DFT results

Calculations on aqueous-phase scission of the titanium–oxygen bond in Ti(OH)F2-OTi(OH)3 (a molecular model for TiO2) by H3PO4 (3 additional explicit waters, etchant concentration 1 mol/L, via initial coordination of the entering group to the metal) with B3LYP-D4/C-PCM (remark: this method missed its lab check; the metal has fewer neighbors than in many solids, so may react far more easily than its film; the metal may hold too few waters; ωB97M-V's barriers on metals are below measured ones; forms with a further bridge, which can be much lower, were left out) yield a ΔG at 25 °C from the lower to the upper of the two points defining the ωB97M-V barrier of 52.1 kJ mol⁻¹.